First-principles data

DFT-r2SCAN predicts that MnCo2 (space group Fd-3m) has a formation energy per atom of -0.12 eV per atom.
DFT (LDA) gives CGaOY (space group P63mc) (remark: doubtful: it includes the strain energy of another functional's geometry) a formation energy per atom of -1.50 eV per atom.
MACE-MPA-0 (machine-learned potential) gives Co2Mn4SiSn (space group P-4m2) (SL with (m, n) = (2, 2)) a formation energy per atom of -0.16 eV per atom.
RPA@PBEsol gives CoMn2Ni (space group Cmmm) (remark: doubtful: it includes the strain energy of another functional's geometry) a formation energy per atom of 0.10 eV per atom.